Nb6AgHg3 in Amm2 | r²SCAN+SOC | mean density of states in a window of roughly ±0.2 eV centred on EF: 0.527 states/eV per atom
Co3Cu in P-6m2 | PBEsol | mean density of states in a window of roughly ±0.2 eV centred on EF: 0.985 states/eV per atom | average Fermi velocity: 2.781 10⁵ m/s | spin polarization near the Fermi level: -65.52 % | largest local magnetic moment (spin contribution): 1.551 μ_B | magneto-crystalline anisotropy energy per atom (positive values indicate an easy axis): 0.023 meV/atom | MAE density (easy axis if positive): 0.345 MJ/m³
WAs2 in C2/m, +2.4% biaxial strain in the (001) plane | LDA | mean density of states in a window of roughly ±0.2 eV centred on EF: 0.469 states/eV per atom
Cs2LiVI6 in P-3m1, +3% uniaxial strain along [0001], other dimensions held | vdW-DF2 | mean density of states in a window of roughly ±0.2 eV centred on EF: 0.730 states/eV per atom | spin polarization near the Fermi level: 99.28 % | largest local magnetic moment (spin contribution): 2.192 μ_B | ΔE vs. the undeformed cell: 3.027 meV/atom | stress along the uniaxial loading direction (positive for tension): 0.719 GPa
VCr in Imma | PBEsol | mean density of states in a window of roughly ±0.2 eV centred on EF: 0.793 states/eV per atom | average Fermi velocity: 4.257 10⁵ m/s | Hill shear modulus: 79.47 GPa | Young's modulus (Voigt–Reuss–Hill average): 214.6 GPa | isotropic Poisson ratio (VRH): 0.350 | longitudinal wave speed cL in a polycrystal: 6.934 km/s
NbW4Co5 in P4/mmm | HSE06 | mean density of states in a window of roughly ±0.2 eV centred on EF: 0.875 states/eV per atom
VSn2Se6 in C2/m, +3% uniaxial strain along [010], other dimensions held | rev-vdW-DF2 | mean density of states in a window of roughly ±0.2 eV centred on EF: 0.587 states/eV per atom | spin polarization near the Fermi level: 49.54 % | largest local magnetic moment (spin contribution): 0.932 μ_B | ΔE vs. the undeformed cell: 5.183 meV/atom | stress along the uniaxial loading direction (positive for tension): 2.241 GPa
La3RuSn in Pm-3m | SCAN | mean density of states in a window of roughly ±0.2 eV centred on EF: 0.515 states/eV per atom
Hf7Mo in P4/mmm | r²SCAN | mean density of states in a window of roughly ±0.2 eV centred on EF: 1.398 states/eV per atom
Ti2PdAg in Fm-3m | r²SCAN | mean density of states in a window of roughly ±0.2 eV centred on EF: 1.009 states/eV per atom | average Fermi velocity: 2.948 10⁵ m/s | spin polarization near the Fermi level: 34.32 % | largest local magnetic moment (spin contribution): 0.845 μ_B
TiMo in C2/m | optPBE-vdW | mean density of states in a window of roughly ±0.2 eV centred on EF: 1.303 states/eV per atom
Ga2S2Te in R-3m, -1% biaxial strain in the (0001) plane | TM | mean density of states in a window of roughly ±0.2 eV centred on EF: 0.230 states/eV per atom